Simulation summary

With r2SCAN+rVV10, we obtain for RuEuB in No. 129 a mean Bader charge (Eu) of 0.85 e, a mean Bader charge (Ru) of -0.44 e and a mean Bader charge (B) of -0.40 e.
With r2SCAN meta-GGA, we obtain for TiScCuS4 in No. 74 a mean Bader charge (Cu) of 0.64 e, a mean Bader charge (Sc) of 1.85 e, a mean Bader charge (Ti) of 1.86 e and a mean Bader charge (S) of -1.09 e.
Calculations on Al2Nb2Zr in No. 127 with r2SCAN meta-GGA yield a mean Bader charge (Zr) of 1.11 e, a mean Bader charge (Nb) of -0.03 e and a mean Bader charge (Al) of -0.53 e.
Calculations on PbNi2Ho2 in No. 65 with r2SCAN meta-GGA yield a mean Bader charge (Ho) of 1.48 e, a mean Bader charge (Ni) of -0.98 e and a mean Bader charge (Pb) of -1.00 e.
With r2SCAN+U, we obtain for β-Cu5O8Se2Cl2 a mean Bader charge (Cu) of 1.19 e, a mean Bader charge (Se) of 2.10 e, a mean Bader charge (Cl) of -0.63 e and a mean Bader charge (O) of -1.12 e.
Calculations on Ra2PoO5 in No. 15 with r2SCAN meta-GGA yield a mean Bader charge (Ra) of 1.64 e, a mean Bader charge (Po) of 2.94 e and a mean Bader charge (O) of -1.24 e.
With r2SCAN meta-GGA, we obtain for Al4PtNiY2 in No. 38 a mean Bader charge (Y) of 1.63 e, a mean Bader charge (Ni) of -3.02 e, a mean Bader charge (Pt) of -4.08 e and a mean Bader charge (Al) of 0.96 e.
With r2SCAN+rVV10, we obtain for beta-SnSe a mean Bader charge (Sn) of 0.91 e and a mean Bader charge (Se) of -0.91 e.
With r2SCAN+U, we obtain for Na2CuF4 in P21/c a mean Bader charge (Na) of 0.90 e, a mean Bader charge (Cu) of 1.40 e and a mean Bader charge (F) of -0.80 e.
With r2SCAN+U, we obtain for FeRaTeO6 in No. 149 a mean Bader charge (Ra) of 1.75 e, a mean Bader charge (Fe) of 1.97 e, a mean Bader charge (Te) of 3.40 e and a mean Bader charge (O) of -1.19 e.
With r2SCAN meta-GGA, we obtain for Au3RhNb10Ta2 in No. 47 a mean Bader charge (Ta) of 0.53 e, a mean Bader charge (Nb) of 0.61 e, a mean Bader charge (Rh) of -1.71 e and a mean Bader charge (Au) of -1.81 e.
Calculations on Al3Ag4MgLa2 in No. 115 with r2SCAN meta-GGA yield a mean Bader charge (La) of 1.52 e, a mean Bader charge (Mg) of 1.44 e, a mean Bader charge (Ag) of -1.71 e and a mean Bader charge (Al) of 0.79 e.
Calculations on TiV3Zn2C2 in P3m1 with r2SCAN meta-GGA yield a mean Bader charge (Ti) of 1.43 e, a mean Bader charge (V) of 1.21 e, a mean Bader charge (Zn) of -0.64 e and a mean Bader charge (C) of -1.89 e.
With r2SCAN meta-GGA, we obtain for Sn3AuPt4Sr2 in No. 115 a mean Bader charge (Sr) of 1.47 e, a mean Bader charge (Pt) of -1.07 e, a mean Bader charge (Au) of -0.43 e and a mean Bader charge (Sn) of 0.59 e.
Calculations on Sr6Au5Bi in Cmmm with r2SCAN meta-GGA yield a mean Bader charge (Sr) of 1.37 e, a mean Bader charge (Au) of -1.33 e and a mean Bader charge (Bi) of -1.55 e.
Calculations on LaSb3Te6 in No. 11 with r2SCAN+rVV10 yield a mean Bader charge (La) of 1.68 e, a mean Bader charge (Sb) of 0.64 e and a mean Bader charge (Te) of -0.60 e.
Calculations on Rh4MgSc in No. 216 with r2SCAN meta-GGA yield a mean Bader charge (Sc) of 1.66 e, a mean Bader charge (Mg) of 1.61 e and a mean Bader charge (Rh) of -0.82 e.
Calculations on Heusler InMnPd2 with r2SCAN meta-GGA yield a mean Bader charge (Pd) of -0.72 e, a mean Bader charge (Mn) of 0.87 e and a mean Bader charge (In) of 0.58 e.
With r2SCAN meta-GGA, we obtain for AlNi6Fe3 in No. 11 a mean Bader charge (Fe) of 0.37 e, a mean Bader charge (Ni) of -0.51 e and a mean Bader charge (Al) of 1.94 e.
Calculations on LaZn2Sb2 in Cmcm with r2SCAN meta-GGA yield a mean Bader charge (La) of 1.48 e, a mean Bader charge (Zn) of 0.11 e and a mean Bader charge (Sb) of -0.84 e.
Calculations on Hf2NiSi in P21/m with r2SCAN meta-GGA yield a mean Bader charge (Hf) of 1.52 e, a mean Bader charge (Ni) of -1.61 e and a mean Bader charge (Si) of -1.42 e.
Calculations on Cu5Pt2 in No. 12 with r2SCAN meta-GGA yield a mean Bader charge (Pt) of -0.57 e and a mean Bader charge (Cu) of 0.23 e.
Calculations on Mn3MgBr8 in No. 166 with r2SCAN+U+rVV10 yield a mean Bader charge (Mg) of 1.71 e, a mean Bader charge (Mn) of 1.35 e and a mean Bader charge (Br) of -0.72 e.
Calculations on Ir2ScSi in No. 63 with r2SCAN meta-GGA yield a mean Bader charge (Sc) of 1.66 e, a mean Bader charge (Ir) of -1.31 e and a mean Bader charge (Si) of 0.96 e.